Simulation summary

V_O–F pair near the orthorhombic HfO$_{2}$(100)/amorphous SiO$_{2}$ heterointerface, d = 0.7 Å from interface 1, in the o-HfO$_{2}$ region
functional: HISS
remark: one site in one model; a lower state of another sort isn't counted; not checked against measurements
passivation reaction energy with F$_{2}$ molecules as atom reservoir (exothermic if negative), Fermi level at midgap of orthorhombic HfO$_{2}$: -4.89 eV
passivation reaction energy (negative if exothermic) from HF, releasing 1/2 H2 (Fermi level at mid-gap of orthorhombic HfO2): -1.85 eV